Simulation summary

crystal; symmetry; system; theory; surface energy [J/m^2]
BaPd5; P6/mmm; (0001) surface, ending in half a plane of BaPd2 over 3 Pd; r²SCAN; 1.49